ε-ferric oxyhydroxide by r2SCAN+U => magnetization M 0.00 Bohr magnetons per atom
GeNbTe (space group P4/nmm) by HSE06 hybrid DFT => calculated band gap including spin-orbit coupling 0.00 eV
Ca$_{2}$Pd$_{2}$Ag$_{3}$ (space group C2/m) by r2SCAN meta-GGA => closest Pd–Pd contact distance 2.65 angstrom, shortest Pd–Ag bond length 2.72 angstrom, closest Ag–Ag contact distance 2.77 angstrom, shortest Ca–Pd bond length 2.85 angstrom
K$_{2}$BeVSe$_{4}$ (space group Fddd) by r2SCAN+rVV10 => principal component of the electric field gradient at the potassium site 0.78 ×10²¹ V/m², EFG asymmetry (K) 0.03, magnitude of the K quadrupole coupling constant 1.14 MHz, highest nuclear quadrupole resonance frequency of potassium 0.568 MHz, principal component of the electric field gradient at the beryllium site -0.04 ×10²¹ V/m², principal component of the electric field gradient at the vanadium site -3.52 ×10²¹ V/m²
Ba$_{3}$Ir$_{2}$Ga (space group P2$_{1}$/c) by r2SCAN meta-GGA => plasma frequency 1.73 eV, Fermi velocity v$_{F}$ (rms) 2.75 ×10⁵ m/s, ρ$_{0}$ × λ 52.0 ×10⁻¹⁶ Ω m², smallest principal plasma frequency 0.93 eV, max. plasma freq. 2.55 eV, product of bulk resistivity and mean free path (ρ$_{0λ}$) along the optimal axis 26.6 ×10⁻¹⁶ Ω m²
Cs$_{3}$Pr(PO$_{4}$)$_{2}$ (space group P$\bar{3}$m1) by r2SCAN meta-GGA => energy separation between the two highest valence bands 0.00 eV
Ti$_{2}$NbSi$_{6}$ (space group C222) by r2SCAN meta-GGA => reflectance at a wavelength of 450 nm 47 %, reflectance at a wavelength of 550 nm 48 %, reflectance at a wavelength of 633 nm 46 %, reflectance at a wavelength of 650 nm 46 %
Ta$_{5}$Se$_{8}$ (space group C2/m) by r2SCAN meta-GGA => n(Ta 5d) per atom summed over filled states 3.9, occupied Ta 5d band centre relative to E$_{F}$ -3.16 eV, n(Se 4p) per atom summed over filled states 4.4, occupied Se 4p band centre relative to E$_{F}$ -4.05 eV
MnPdS$_{4}$ (space group Imma) by r2SCAN meta-GGA => calculated band gap 0.26 eV
Rh3Al5 (space group Cmmm) by r2SCAN meta-GGA => orbital-resolved DOS at E$_{F}$ for Rh 4d (eV⁻¹ per Rh atom) 0.45, orbital-resolved DOS at E$_{F}$ for Al 3p (eV⁻¹ per Al atom) 0.23
CsGd(SO4)2 (space group R32) by r2SCAN meta-GGA => m$_{h}$ (∥ ab) 25 m0, m$_{h}$* along c 8.8 m0
WO3 (space group Pnma) by r2SCAN shifted to the HSE06 gap => refractive index n$_{a}$ at 589 nm 2.95, refractive index n$_{b}$ at 589 nm 2.92, n$_{c}$(589 nm) 2.91; vs experiment: WO3 (P21/c): refractive index = 2.5 (single crystal, 298 K, mean of principal indices, modified Chaulnes method)
MnFeN$_{2}$ (space group R3m) by r2SCAN meta-GGA => shortest Mn–N bond length 1.90 angstrom, shortest Fe–N bond length 1.91 angstrom
TlPuTeO$_{6}$ (space group C2/m) by r2SCAN meta-GGA => average electron effective mass 3.10 m0
monoclinic cesium bisulfate by r2SCAN meta-GGA => hole mass 8° off the c-axis 26 m0
TiPd4Zn2Ga (space group P4/mmm) by r2SCAN meta-GGA => magnitude of the Pd quadrupole coupling constant 85.7 MHz, highest nuclear quadrupole resonance frequency of palladium 25.6 MHz, principal component of the electric field gradient at the gallium site 1.59 ×10²¹ V/m², EFG asymmetry (Ga) 0.00, magnitude of the Ga quadrupole coupling constant 6.57 MHz, highest nuclear quadrupole resonance frequency of gallium 3.28 MHz
LiAg2AsBr6 (space group R3) by r2SCAN+rVV10 => atomic volume 26.4 A^3/atom
V$_{12}$AuSi$_{3}$ (space group Pmmm) by r2SCAN meta-GGA => elastic modulus c$_{11}$ 279 GPa, elastic modulus c$_{12}$ 125 GPa, elastic modulus c$_{13}$ 114 GPa, elastic modulus c$_{22}$ 325 GPa, elastic modulus c$_{23}$ 118 GPa, elastic modulus c$_{33}$ 292 GPa
Ti$_{5}$Sn$_{3}$Si (space group P6$_{3}$/mcm) by r2SCAN meta-GGA => mean Bader effective charge Q$_{B}$ of Ti 1.10 e, mean Bader effective charge Q$_{B}$ of Sn -1.39 e, mean Bader effective charge Q$_{B}$ of Si -1.33 e
YTaON$_{2}$ (space group P$\bar{1}$) by r2SCAN meta-GGA => atomic volume 12.3 A^3/atom
W5Ir6Pt (space group Immm) by r2SCAN meta-GGA => lightness in the CIE L*a*b* color space 83, a* -1, CIELAB b* 3, CIELAB chroma C* 3
copper ditelluride (space group Pa$\bar{3}$) by r2SCAN meta-GGA => imaginary part of the interband dielectric function at 3 eV 9.3, imaginary part of the interband dielectric function at 5 eV 9.0
lithium indium molybdate (space group C2/c) by GW (G0W0@r2SCAN) => calculated minimum direct band gap 4.75 eV, quasiparticle weight at the valence band maximum 0.74, QP weight at the CBM 0.78, calculated band gap including spin-orbit coupling 4.68 eV, calculated direct band gap with SOC 4.74 eV
SrPdAl$_{9}$ (space group P6$_{3}$/mmc) by r2SCAN meta-GGA => spectral width of the hyperbolic regime 0.00 eV, average interband ε₂ between 800 and 2500 nm 61
RbLiU$_{2}$Se$_{5}$ (space group I4/mcm) by r2SCAN+rVV10 => m$_{h}$ (∥ ab) 2.0 m0, m$_{h}$* along c 7.5 m0
Nd$_{2}$CoPtO$_{6}$ (space group P2$_{1}$/c) by r2SCAN+U => elastic modulus c$_{44}$ 82.9 GPa, elastic modulus c$_{55}$ 55.0 GPa, elastic modulus c$_{66}$ 63.1 GPa, elastic modulus c$_{15}$ -9.0 GPa, elastic modulus c$_{25}$ -3.5 GPa, elastic modulus c$_{35}$ 10.0 GPa
yttrium trihydride (space group Fm$\bar{3}$m) by r2SCAN meta-GGA => closest H–H contact distance 2.23 angstrom, shortest Y–H bond length 2.23 angstrom
Rb$_{2}$Se$_{5}$ (space group P2$_{1}$2$_{1}$2$_{1}$) by r2SCAN+rVV10 => electron m* (∥ c) 0.61 m0, a-axis electron effective mass 1.5 m0, effective mass of electrons along the crystallographic b axis 2.9 m0
Sc2Ru5InSi2 (space group P4/mbm) by r2SCAN meta-GGA => n(In 5p) per atom summed over filled states 2.2, occupied In 5p band centre relative to E$_{F}$ -2.91 eV, n(Si 3p) per atom summed over filled states 2.6, occupied Si 3p band centre relative to E$_{F}$ -4.13 eV
C$_{16}$H$_{16}$FNO$_{3}$ (space group P2$_{1}$) by HSE06 hybrid DFT => calculated minimum direct band gap 3.46 eV, calculated band gap including spin-orbit coupling 3.44 eV
CrZrO4 (space group P2/c) by r2SCAN+U shifted to the HSE06 gap => refractive index n$_{b}$ at 589 nm 2.41, n (λ = 589 nm, E nearly ⊥ ab) 2.51, n (λ = 589 nm, E at 5° to a) 2.72
CoPd$_{3}$ (space group R$\bar{3}$m) by r2SCAN meta-GGA => mean Bader effective charge Q$_{B}$ of Co 0.41 e, mean Bader effective charge Q$_{B}$ of Pd -0.14 e